Calculated properties

With PBEsol, we obtain for TaVCu6Zn4 [I4/mmm] a D(E) averaged from about 0.4 eV below to about 0.4 eV above EF of 0.488 states/eV per atom.

With r2SCAN, we obtain for Ba3Mg3Pd3ZnCd2 [Cm] a D(E) averaged from about 0.4 eV below to about 0.4 eV above EF of 0.535 states/eV per atom, a highest zone-center phonon frequency of the computed cell of 274.8 cm⁻¹ and a BaMgPdZn–BaMgPdCd mixing energy (R3m endmembers as reference) of 1.536 meV atom⁻¹.